HfSiO4 [I41/amd], substitutional Sb on the Hf site, net spin moment: 1 μB for charge 0, 0 μB for charge -1 / DD-r²SCAN (remark: one charge is never the lowest (negative U); such values missed their lab check) / vertical transition energy for radiative electron capture, initial charge state 0: 3.33 eV / vertical excitation energy from the defect level to the CBM, initial charge state -1: 5.86 eV / vertical emission energy for radiative hole capture at charge state -1: 2.72 eV / vertical valence-band-to-defect transition energy, initial charge 0: 5.25 eV
zincblende ZnTe, substitutional Sn on the Zn site, net spin moment: 0 μB for charge +2, 1 μB for charge +1 / DD-r²SCAN (remark: such values missed their lab check) / vertical transition energy for radiative electron capture, initial charge state +2: 1.37 eV / vertical excitation energy from the defect level to the CBM, initial charge state +1: 2.04 eV / vertical emission energy for radiative hole capture at charge state +1: 0.45 eV / vertical valence-band-to-defect transition energy, initial charge +2: 1.12 eV
ordered Hf0.5Zr0.5O2 [Pc], H at an interstitial site next to substitutional C on the O site, O site, 2 Hf + 2 Zr neighbours at a mean 2.19 Å, net moment 1 μB at charge -2 and 0 μB at charge -3, metastable form at charge -2 / HISS (remark: one charge is never the lowest (negative U); the host also self-traps holes; such values missed their lab check) / vertical emission energy for radiative hole capture at charge state -3: 2.62 eV / vertical valence-band-to-defect transition energy, initial charge -2: 4.71 eV
cubic BAs, substitutional Sb on the B site, net spin moment: 0 μB for charge +2, 1 μB for charge +1 / DD-r²SCAN (remark: such values missed their lab check) / vertical transition energy for radiative electron capture, initial charge state +2: 0.81 eV / vertical excitation energy from the defect level to the CBM, initial charge state +1: 0.98 eV / vertical emission energy for radiative hole capture at charge state +1: 0.90 eV / vertical valence-band-to-defect transition energy, initial charge +2: 1.07 eV
zinc-blende GaAs [F-43m], Cu on Ga's site next to interstitial H, net spin 1 μB at charge 0 and 0 μB at charge -1 / r²SCAN (remark: depends on the cell's size; such energies were too low in their lab check) / vertical transition energy for radiative electron capture, initial charge state 0: 0.75 eV / vertical excitation energy from the defect level to the CBM, initial charge state -1: 0.86 eV / vertical emission energy for radiative hole capture at charge state -1: 0.10 eV / vertical valence-band-to-defect transition energy, initial charge 0: 0.21 eV
zincblende GaP [F-43m], substitutional As on the Ga site, net spin moment: 0 μB for charge +2, 1 μB for charge +1 / r²SCAN (remark: the same atoms are lower as another defect; such energies were too low in their lab check) / vertical transition energy for radiative electron capture, initial charge state +2: 1.19 eV / vertical excitation energy from the defect level to the CBM, initial charge state +1: 1.63 eV / vertical emission energy for radiative hole capture at charge state +1: 0.22 eV / vertical valence-band-to-defect transition energy, initial charge +2: 0.66 eV
zinc-blende ZnSe [F-43m], Se on Zn's site, net spin 1 μB at charge +1 and 0 μB at charge 0 / HISS (remark: such values missed their lab check) / vertical transition energy for radiative electron capture, initial charge state +1: 1.61 eV / vertical excitation energy from the defect level to the CBM, initial charge state 0: 2.62 eV / vertical emission energy for radiative hole capture at charge state 0: 0.25 eV / vertical valence-band-to-defect transition energy, initial charge +1: 1.25 eV
alpha-quartz SiO2 [P3221], F on O's site next to Mg on Si's site, net spin 1 μB at charge +2 and 0 μB at charge +1 / HISS (remark: it has rearranged away from the named sites; such values missed their lab check) / vertical transition energy for radiative electron capture, initial charge state +2: 6.07 eV / vertical valence-band-to-defect transition energy, initial charge +2: 2.90 eV
diamond-cubic Ge [Fd-3m], substitutional Ga impurity next to a substitutional Al impurity, net spin moment: 1 μB for charge -1, 0 μB for charge -2 / HSE (remark: the pair isn't bound at some charges; such energies were too low in their lab check) / vertical transition energy for radiative electron capture, initial charge state -1: 0.37 eV / vertical valence-band-to-defect transition energy, initial charge -1: 0.42 eV
bixbyite In2O3 [Ia-3], Hf on In's site next to a vacancy of O, on the In site with 6 O neighbours at a mean 2.19 Å, net spin 0 μB at charge +3 and 1 μB at charge +2 / HSE (remark: the pair isn't bound at some charges; the host also self-traps holes; such energies were too low in their lab check) / vertical emission energy for radiative hole capture at charge state +2: 1.64 eV
m-ZrO2, C at an interstitial site, net spin moment: 0 μB for charge +2, 1 μB for charge +1 / HISS (remark: one charge is never the lowest (negative U); such values missed their lab check) / vertical transition energy for radiative electron capture, initial charge state +2: 0.47 eV / vertical excitation energy from the defect level to the CBM, initial charge state +1: 3.62 eV
alpha-quartz GeO2 [P3121], substitutional S on the O site, net spin moment: 1 μB for charge +1, 0 μB for charge 0 / DD-r²SCAN (remark: the same atoms are lower as another defect; such values missed their lab check) / vertical transition energy for radiative electron capture, initial charge state +1: 3.99 eV / vertical excitation energy from the defect level to the CBM, initial charge state 0: 6.12 eV / vertical emission energy for radiative hole capture at charge state 0: 1.70 eV / vertical valence-band-to-defect transition energy, initial charge +1: 3.84 eV